Neutral Pd_{Rh} (next to 4 Pd, 6 Rh and 2 Ru) in tetragonal RuRh5Pd2 in I4/mmm (32-atom simulation cell, with respect to the elemental phases) was studied in r2SCAN+D3(BJ), where its formation enthalpy equals 0.09 eV.
Within mBEEF, neutral Ir_{Nb} in tetragonal NbIr2Rh in P4/mmm (32-atom simulation cell, with respect to the elemental phases) (remark: doubtful: it includes the strain energy of another functional's geometry) is found to have a formation enthalpy of 3.91 eV.
Within PBEsol, neutral Pb_{Se} (site 6 of 6) in trigonal MgPb3Sn2Se6 in P3m1 (36-atom simulation cell, with respect to the elemental phases) (remark: doubtful) is found to have a formation enthalpy of 3.09 eV.
Within r2SCAN+SOC, neutral Au_{Mg} (site 2 of 2) in orthorhombic Mg2Au in Pnma (in the gold-rich limit, using a cell of 24 atoms) (remark: doubtful: it includes the strain energy of another functional's geometry) is found to have a formation enthalpy of -0.82 eV.
A neutral P vacancy in CaPtP in P213 (24-atom cell, from the pure elements) was studied in PBEsol, where its formation enthalpy equals 2.67 eV.
Within PET-MAD-S 1.6 (machine-learned potential), neutral Au_{i} in triclinic La3Au3Zn8 in P-1 (28-atom simulation cell, with respect to the elemental phases) is found to have a formation enthalpy of 0.76 eV.
Within PET-OMat-S (machine-learned potential), neutral Se_{Cu} in monoclinic CuIn2S2Se2 in C2 (35-atom simulation cell, with respect to the elemental phases) is found to have a formation enthalpy of 0.98 eV.
Within PET-OMAD-S (machine-learned potential), neutral Ga_{i} in rhombohedral Ga6Ge5 in R-3c (in the gallium-rich limit, using a cell of 44 atoms) is found to have a formation enthalpy of 0.81 eV.
Within r2SCAN+rVV10, a neutral O interstitial in Y3PtAl3Ge2 in P-62m (27-atom cell, from the pure elements) is found to have a formation enthalpy of -3.29 eV.
A neutral Pd interstitial in Pd2O3 in Cmmm (30-atom cell, Pd-rich) was studied in SG4 (remark: doubtful: it includes the strain energy of another functional's geometry), where its formation enthalpy equals 2.47 eV.
Neutral Va_{Zn} in trigonal ordered Ba0.5Sr0.5AgZn in P-3m1 (24-atom simulation cell, with respect to the elemental phases) was studied in r2SCAN, where its formation enthalpy equals 0.50 eV.
Neutral Pd_{Cu} (site 2 of 2) in monoclinic YPd6Cu6 in C2/m (26-atom simulation cell, with respect to the elemental phases) was studied in r2SCAN, where its formation enthalpy equals 0.13 eV.